Calculated properties

r2SCAN predicts that the Si_Cu-O_i pair in CuAl2 (I4/mcm) (θ structure, 96-site cell, d = 3.82 Å, 1 host atom neighbouring both, O with 4 Al neighbours) has a V_rel(pair) − ΣV_rel(isolated defects) of 0.3 Å³, a maximum displacement d_max of the host atoms of 0.24 Å, a Si Bader charge of -2.02 e, a nearest Si–Cu separation of 2.34 Å, a Si off-site displacement of 0.01 Å and an O Bader charge of -1.83 e.
r2SCAN gives an O atom (bonded to 4 In; 2.82 Å from the defect) at an O vacancy with one H 3.1 Å away (charge -1; as H on metal; the missing O was bonded to 3 In; the metals nearest to the vacant site are In at 1.5 Å, In at 2.1 Å, In at 2.4 Å, Zn at 2.4 Å and In at 3.6 Å) in non-crystalline In-Zn oxide of metal composition In:Zn = 2:1 (remark: not checked against measurements; a learned potential made the glass; it may ionize in a larger cell; metals trap two of the electrons, and in HSE06 such forms are almost never as stable as charge +1; includes a lasting rearrangement of the glass; without the cell's charged background, about 0.2 eV higher per unit of positive charge; with the core hole its sign may differ) an initial-state contribution to the O 1s binding energy shift from the average over O atoms in the defect-free film of -0.27 eV and a ΔEB(O 1s, initial state) with respect to the same site in the defect-free cell of -0.40 eV.
PBEsol gives the hcp Ru Σ13 (31-40)[0001] symmetric tilt grain boundary containing Cl (1 solute atom per 0.83 nm²) (remark: the same calculation in r2SCAN missed its lab check) an energy change on moving the solute from a substitutional site in bulk Ru to the most stable segregation site of -1.86 eV.
r²SCAN+rVV10 on r²SCAN geometries predicts that molybdenum interstitial in amorphous La2Si2O7 (charge state +3, EF at midgap, averaged over the lowest-energy site of each cell) (remark: not checked against measurements; a learned potential made the glass) has a heat of solution relative to bulk Mo of 0.42 eV and a dissolution energy with respect to a free Mo atom of -5.57 eV.
PBE0-D3(BJ)/SMD//B3LYP-D4 predicts that the aqueous cleavage of the Ti-N bond of Ti(OOH)(OH)2-NHTi(OH)3 (a cluster model of titanium nitride in peroxide) by F⁻ (3 further explicit waters, etchant at 1 mol/L, a path on which the metal first binds the new group) (remark: this method missed its lab check; the change with temperature is unreliable; the metal has fewer neighbors than in many solids, so may react far more easily than its film; the metal may hold too few waters; ωB97M-V's barriers on metals are below measured ones; forms with a further bridge, which can be much lower, were left out) has a log10 of the Eyring rate constant per bond (s⁻¹) at 80 °C and 1 M etchant of 4.8.
PBEsol ΔSCF on r²SCAN+rVV10 geometries gives a C atom (in C4H10AlO; bonded to H, O and 2 C) of the adsorbed product of the step Si-H* + AlMe2(OiPr) → Si-AlMe(OiPr)* + CH4 on Si0.5Ge0.5(100)-(2×1), with one H on each dimer atom (coverage 0.82 per nm²) (remark: its lab check passed, but had no case like this; one random arrangement of the alloy; the product may have lower forms) an EB(C 1s) (adsorbate-free surface E_vac = 0, calibrated to one experimental line) of 290.85 eV.
r²SCAN ΔSCF on r²SCAN+rVV10 geometries gives a surface Co atom (bonded to 7 Si, and to Sn of the adsorbate; 0.5 Å below the adsorbate-free surface's top heavy atom) beside reacted SnCl4 (split into Cl2Sn (on Co and Si) and 2 × Cl (on Co and Si)) on bare CoSi2(111), ending in a Si-Co-Si trilayer (coverage 0.91 per nm²) (remark: its lab check passed, but had no case like this; other products may be lower) a Co 2p3/2 core-level shift with respect to the substrate line of 0.26 eV, an initial-state component of the Co 2p3/2 binding energy shift with respect to the substrate line of 0.29 eV and a screening component of the substrate-referenced cobalt 2p3/2 binding-energy shift of -0.03 eV.
LDA on r²SCAN+rVV10 geometries predicts that a wurtzite Al0.67Sc0.33N(0001) film sandwiched between two Pt(111) electrodes under short-circuit boundary conditions (8 cation planes thick, ordered alloy with zigzag chains of the rarer cation, fcc Pt strained to fit the film, abrupt single-domain model, with Al in place of the metal of the electrode's first plane at its top interface, at the bottom electrode) (remark: the same calculation in r2SCAN+rVV10 missed its lab check; an electrode reconstructed; includes any change in the interface's bonding) has a ΔφBn on switching P from pointing toward the electrode to pointing away from it of -0.38 eV.
HSE06 ΔSCF on r²SCAN geometries gives an In atom (neighbours O at 2.19, 2.23, 2.23, 2.29 and 2.42 Å; H at 1.78 Å; nearest metal Zn at 2.94 Å; 1.78 Å from the defect) at an O vacancy holding one H (charge -1; as H on metal; the missing O was bonded to 4 In; nearest metals In at 1.7 Å, In at 1.9 Å, In at 2.6 Å, In at 2.6 Å and In at 4.0 Å) in non-crystalline In–Ga–Zn oxide with [In]:[Ga]:[Zn] = 10:1:1 (remark: not checked against measurements; a learned potential made the glass; it may ionize in a larger cell; metals trap two of the electrons, and in HSE06 such forms are almost never as stable as charge +1; without the cell's charged background, about 0.2 eV higher per unit of positive charge) an EB(In 3d) − ⟨EB(In 3d, defect-free film)⟩ of -0.03 eV.
HISS predicts that a Ga vacancy near the interface of SiO2 on the polar faces of GaN (GaN side of interface 1, 5.9 Å in, Ga-face GaN(0001) in contact with SiO2, bonded to 4 N, EF at VBM of GaN, against α-Ga) (remark: one site in one model; not converged with the cell's size; an unsure charge correction; a hybrid's energy for a metal is a doubtful reference; not checked against measurements) has an E^f (q = -2) of 11.74 eV and an E^f (q = -3) of 14.29 eV.
PBE0-D3(BJ)/SMD//B3LYP-D4 with no outer waters predicts that the reaction [Sc(C3H2O4)(H2O)4]⁺ + C3H2O4²⁻ ⇌ [Sc(C3H2O4)2(H2O)2]⁻ + 2 H2O in aqueous solution (ligand, in any protonation state: malonate) (remark: the same calculation in ωB97M-V/SMD missed its lab check; the method's mean absolute error on like measurements is 10.0 log units) has a common logarithm of the equilibrium binding constant at 25 °C of 17.3.
rev-vdW-DF2 predicts that the reaction Al(N(CH3)2)(MeCp)* → Al(MeCp)* + N(CH3)2* on Al-terminated D023-ZrAl3(110) (remark: this method missed its lab check) has a forward barrier Ea,fwd, referenced to the adsorbed reactant of 0.80 eV.
r²SCAN+rVV10 gives (0001)-oriented AlN with OH (θ = 0.75) and H2O (θ = 0.25) preadsorbed on separate top Al atoms, plus HCl adsorbed at an areal density of 4.0 × 10¹⁴ cm⁻² (surface area of 1.00 nm² per cell) (remark: a rebuilt layer, which a real surface needn't reach; from a provisional projection; the polar slab has an unscreened field; the starting surface has a lower form) a back-bond strength as mean ICOHP before modification, Al–N bonds that stay intact at surface Al bonding to 1 added Cl of -5.58 eV and a post-modification mean ICOHP of surviving back bonds to N at surface Al bonded to 1 added Cl of -5.70 eV.
r²SCAN+rVV10 gives a free-standing (101) film of 6 cation layers cut from tetragonal (P42/nmc) HfO2 (indexed on a 3.6 × 3.6 × 5.2 Å cell, with 2 H2O taken up on each face, doped with 1 La for Hf and 1 interstitial H per 45 Å² cell, dopants in the middle layers) (remark: not checked against measurements; sensitive to the arrangement of H; its sign can depend on which middle layer the dopants took) a vacuum-level step of the doped film minus that of the undoped film (each as the originally higher-level face minus the other) of 0.78 eV.
rev-vdW-DF2 gives Zn on Si(111) fully capped with CH3 (one per top Si atom), single-adatom limit (remark: the same calculation in r2SCAN+rVV10 missed its lab check on metal adatoms) an adsorption energy from the free atom, in one structure with a surface group's bond to H opened of 0.573 eV.
binary-encounter-Bethe (BEB) theory on G0W0 levels//ωB97X-D3(BJ) gives gaseous ZrCl(OH)3 (name: chlorotrihydroxozirconium) (remark: not checked against measurements) a peak value of the total electron ionisation cross-section Q_ion of 14.1 Å² and an electron ionization (EI) cross-section peak energy of 82 eV.
HSE06 + a hydrogenic model with r²SCAN's band mass gives a Pb-for-In substitution (Pb_In) in InSb (remark: an unsure finite-size correction; spin-orbit coupling matters here, and is left out; this method missed its lab check) a (+/0) defect level above the top of the valence band of 0.36 eV and a (+/0) defect level below the bottom of the conduction band of 0.00 eV.
optB86b-vdW on r²SCAN geometries predicts that dissolved K in NiAl (Pm-3m) (rich limits set by the pure elements or spontaneous vacancies, ignoring other compounds) (remark: the same calculation in r2SCAN missed its lab check) has an equilibrium activation energy Q for diffusion via Al vacancies in the Ni-rich limit, measured from its lowest-energy site of 2.20 eV and an equilibrium activation energy for diffusion by the Al vacancy mechanism, relative to its most stable site (Al-rich limit) of 3.39 eV.
ωB97X-D3(BJ) predicts that the reactant complex of the gas-phase protolysis AlH(CH3)2 + (CH3)3CNH2 → AlH((CH3)3CNH)(CH3) + CH4 (singlet) has an aluminum–carbon distance for the bond that the reaction cleaves of 1.98 Å, a MBO of the Al–C bond that breaks in the reaction of 1.02, a hydrogen–nitrogen distance for the bond that the reaction cleaves of 1.02 Å, a MBO of the H–N bond that breaks in the reaction of 0.95, a separation of the aluminum and nitrogen atoms between which the reaction forms a bond of 2.07 Å and an Al-N Mayer bond order (bond formed by the reaction) of 0.49.
r²SCAN+rVV10 gives the reaction Hf* + 4 F* + 4 HCl(g) → Hf vacancy + HfCl4(g) + 4 HF(g) at a top Hf atom (originally bonded to 6 F; already out on the surface, 6.3 Å from its lattice site) on fluorinated m-HfO2(-111) with 18.3 F/nm² (after surface restructuring, in a cell of 1.31 nm²) (remark: this method missed its lab check on which materials etch; the surface has many rebuilt forms, and lower ones may exist; the surface is metastable, as it has a lower form) an energy of the overall reaction per atom removed of 3.36 eV.
rev-vdW-DF2 gives the reaction MoF6(g) + 3/2 Si2H6(g) → Mo(s) + 3 SiF2(g) + 9/2 H2(g) (remark: this method missed its lab check, putting depositions too far uphill) a reaction energy without zero-point or thermal corrections of -2.01 eV, a reaction free energy at 200 °C with each gas at 1 bar of -5.49 eV, a reaction free energy at 300 °C with each gas at 1 bar of -6.15 eV and a reaction free energy at 400 °C with each gas at 1 bar of -6.81 eV.
HSE06 gives interstitial O near the interface of SiO2 on Si0.5Ge0.5(001) strained to Si (Si0.5Ge0.5, 0.8 Å from interface 2, bonding to Si: 2 at charge 0, 2 at charge -2) (remark: one site in one model; its rebonding leaves an atom further out short of a bond; its depth differs with its charge; this method missed its lab check) a one third of the trace of the 73Ge hyperfine tensor A, atom with the most spin, charge state -1 of -100.1 MHz.
r²SCAN+rVV10 gives the TiN/Al0.67Sc0.33N/TiN stack in short circuit ((0001)-oriented wurtzite film, Ti-terminated (111) electrodes) (8 cation planes thick, ordered alloy with zigzag chains of the rarer cation, rock-salt TiN strained to fit the film, abrupt single-domain model, with Ta in place of the metal of the electrode's first plane at its top interface, polarized away from the top interface, at the interface that the polarization points away from) (remark: not checked against measurements; the electrode is strained by up to 5.6%; an electrode reconstructed) an interfacial Sc–Ta contact density (Sc in the film, Ta in the electrode) of 14.5 per nm², a minimum distance between Sc in the film and Ta in the electrode of 2.77 Å and an interatomic distance averaged over Sc(film)···Ta(electrode) contacts of 3.25 Å.
ωB97M-V/SMD//B3LYP-D4 gives the first saddle point along the path for aqueous-phase Si–N cleavage by H2F3⁻ in a Si(NH2)2(OH)–N(SiH3)2 cluster representing silicon nitride (3 further explicit waters, etchant at 1 mol/L, associative path; at this point: Si-F forms and H transfer) a WBI of the Si–N bond to the leaving group of 0.74, an IAO charge on the central Si atom of 1.78 e, an IAO charge on the leaving N of -1.33 e and a Wiberg index of the developing Si···F bond of 0.16.
r2SCAN predicts that a Ga dangling bond (backed by three N) with added Cl near the interface of SiO2 on the polar faces of Al0.25Ga0.75N (0.5 Å into the Al0.25Ga0.75N from interface 1, the metal face, (0001), of Al0.25Ga0.75N against SiO2) (remark: one site in one model; the site was built around H, so may be tight; a lower structure may be missing; the passivant also bonds to other atoms; not checked against measurements) has a ΔE_rxn for passivation at EF = (EC + EV)/2 of Al0.25Ga0.75N (molecular Cl2 reservoir, negative = exothermic) of -2.28 eV and a ΔEr of passivation by HCl releasing 1/2 H2 (ΔEr < 0 exothermic), EF = midgap of Al0.25Ga0.75N of -1.31 eV.
optB86b-vdW on r²SCAN geometries gives Zr diffusing by the vacancy mechanism in Ta2C (P-3m1) (substitutional on the Ta site, paired with V_Ta) (remark: not checked against measurements) an impurity–vacancy binding energy (positive if attractive) of 0.36 eV.
harmonic transition-state theory on RPBE//rev-vdW-DF2 gives the reaction CH2CHCCCHCHC* → CHCHCCCHCHC* + H* on Ir(100) a lg(k_fwd/s⁻¹) at 200 °C of 9.8, a lg(k_fwd/s⁻¹) at 300 °C of 10.4, a lg(k_fwd/s⁻¹) at 400 °C of 10.8 and a 300 °C reverse rate constant per site at unit coverages, log10(k/s⁻¹) of 7.6.
RPBE on r²SCAN geometries gives amorphous TiB2 with one Ti atom replaced by La (averaged over the different sites) (remark: not checked against measurements; a learned potential made the glass) a substitution energy relative to bulk La and bulk Ti of 3.25 eV.
HSE06 gives a Ni-for-Al substitution (Ni_Al) in Al7BN8 (Cm) (ordered-alloy cell, site 4b, N coordination number 4, mean interatomic distance to these N atoms 1.90 Å) (remark: a charge may not be stable; this method missed its lab check) a highest stable charge state of 3 e.
DD-r²SCAN gives the H–F complex (H_i–F_O) in corundum (Al2O3) (spin state with total moment 1 μB for defect charge +1 and 0 μB for defect charge 0) (remark: one charge is never the lowest (negative U)) a ΔQ (+1/0) of 4.13 amu^½ Å and a maximum atomic displacement between charge states +1 and 0 of 1.19 Å.
r2SCAN predicts that a Ga atom (bonded to 5 O; 3.82 Å from the defect) at interstitial H (charge -1; as H on metal; nearest metals In at 1.8 Å, Ga at 1.9 Å, Ga at 2.6 Å, In at 2.7 Å and Ga at 3.2 Å) in amorphous In-Ga oxide (In:Ga = 1:2) (remark: not checked against measurements; a learned potential made the glass; usually not the lowest form at this charge; without the cell's charged background, about 0.2 eV higher per unit of positive charge; with the core hole its sign may differ) has an initial-state contribution to the Ga 1s binding energy shift from the average over Ga atoms in the defect-free film of 0.00 eV and a ΔEB(Ga 1s, initial state) with respect to the same site in the defect-free cell of -0.03 eV.
LAK on r²SCAN geometries gives an O atom (bonded to 1 Ga and 3 Zn at 1.85 to 2.08 Å) in non-crystalline In–Ga–Zn oxide with [In]:[Ga]:[Zn] = 1:3:6 (undefected host, quenched structure no. 5) (remark: such values missed their lab check; a learned potential made the glass) an oxygen-17 quadrupolar coupling C_Q of -3.28 MHz.